[r2SCAN ΔSCF on r2SCAN+rVV10 geometries] fluorinated (-111) facet of m-HfO2 (θ_F = 18.3 nm⁻²), surface Hf atom (bonded to 4 F and 4 O; 2.2 Å below the adsorbate-free surface's top heavy atom; one of 2 alike) beside intact adsorbed acetone, surface concentration Γ = 0.76 nm⁻² (remark: its lab check passed, but had no case like this; the surface is metastable, as it has a lower form; its calibration, in a metal, may not carry over; a bond of the surface opens; less sure for a transition metal in a compound): EB(Hf 4f7/2) (adsorbate-free surface E_vac = 0, calibrated to one experimental line) = 24.72 eV